Calculated properties

formula  symmetry  system  experimental value  functional  result
CdO  Fm-3m  -0.8% biaxial strain in the (001) plane  unstrained CdO (rocksalt, Fm-3m): smallest direct gap = 2.3 eV (optical band gap)  HISS  computed smallest direct gap 3.422 eV; energy relative to the unstrained cell 1.159 meV/atom; mean in-plane stress, positive in tension -1.846 GPa
ordered ZnS₀.₂₅Se₀.₇₅  R3m  -  -  r2SCAN0+SOC  computed smallest direct gap 3.349 eV